First-principles data

Within r²SCAN+D3(BJ)-ATM, a sheet of AsSBr [P21/m] (3 layers) is found to have a CBM depth below vacuum of 4.8 eV.

Within PBEsol, the (100) surface of Ba2MgF6 [I4/mmm] (6.0 Å film) is found to have a CBM depth below vacuum of 1.6 eV.

The (001) surface of Li2TeS3 [P21/c] (3.8 Å film) was studied in sX-LDA, where its CBM depth below vacuum equals 4.0 eV.

The (112̄0) surface of rhombohedral SnCaN₂ [R3̄m, #166] (13.2 Å thick film) was studied in r²SCAN, where its CBM depth below vacuum equals 3.2 eV.

The (001) surface of orthorhombic InBr₂ [Pnna, #52] (5.2 Å thick film) was studied in HISS, where its CBM depth below vacuum equals 3.1 eV.

A sheet of HfSn2Se6 [P-31m] (3 layers) was studied in rev-vdW-DF2, where its CBM depth below vacuum equals 6.0 eV.

The (110) surface of tetragonal CaSiN₂ [I4̄2d, #122] (9.2 Å thick film) was studied in HSEsol, where its CBM depth below vacuum equals 1.3 eV.

Within rVV10, a sheet of WMo3Se4Te4 [Cm] (2 layers) (remark: doubtful) is found to have a CBM depth below vacuum of 4.9 eV.

The (001) surface of tetragonal NbVO₄ [I4₁/a, #88] (10.1 Å thick film) was studied in r²SCAN+D3(BJ)-ATM, where its CBM depth below vacuum equals 4.5 eV.

Within r²SCAN, a (10-11) film of Na2Li2PbSb2 (about 8 Å thick (on the ordered crystal's own axes), with In for the outermost Li) is found to have a CBM depth below vacuum of 3.7 eV.

The (010) surface of Ba2GeNAs [P21/m] (10.4 Å film) was studied in HSE12, where its CBM depth below vacuum equals 2.2 eV.

Within SG4, the (11-20) surface of CsLaTe2 [R3m] (11.7 Å film) is found to have a CBM depth below vacuum of 2.5 eV.